First-principles data

| Compound | Symmetry | Functional | Remark | Result |
|---|---|---|---|---|
| RbFeSi2O6 | P1 | r2SCAN+U | - | largest atomic moment 3.75 μB; magnetisation 0.00 T; lead of parallel spins over the best other order -107 meV per magnetic atom |
| manganese carbide Mn2C | Pnnm | DFT-r2SCAN | - | largest atomic moment 2.55 μB; magnetisation 1.95 T; size of the spin polarisation at Fermi level 13 %; lead of parallel spins over the best other order 75 meV per magnetic atom |
| beryllium chromium chloride BeCrCl4 | P4_2/mcm | r2SCAN+rVV10 | - | largest atomic moment 3.36 μB; magnetisation 0.00 T; lead of parallel spins over the best other order -2 meV per magnetic atom |
| lithium manganese oxide Li2Mn3O6 | C2/m | DFT-r2SCAN | - | largest atomic moment 3.17 μB; magnetisation 0.00 T; lead of parallel spins over the best other order -56 meV per magnetic atom |
| chromium vanadium sulfide CrVS3 | P6_322 | DFT-r2SCAN | - | largest atomic moment 2.68 μB; magnetisation 0.28 T; size of the spin polarisation at Fermi level 100 %; lead of parallel spins over the best other order -68 meV per magnetic atom |
| bismuth manganese iron oxide Bi2MnFeO6 | Pm | r2SCAN+U+rVV10 | - | largest atomic moment 3.79 μB; magnetisation 0.00 T; lead of parallel spins over the best other order -64 meV per magnetic atom |
| europium indium nitride Eu2InN | R-3m | DFT-r2SCAN | - | largest atomic moment 6.57 μB; magnetisation 1.72 T; size of the spin polarisation at Fermi level 80 %; lead of parallel spins over the best other order 8 meV per magnetic atom |
| lithium nickel ruthenium oxide Li3Ni2RuO6 | C2/m | DFT-r2SCAN | the magnetic order is undecided | largest atomic moment 1.54 μB; magnetisation 0.00 T; lead of parallel spins over the best other order -39 meV per magnetic atom |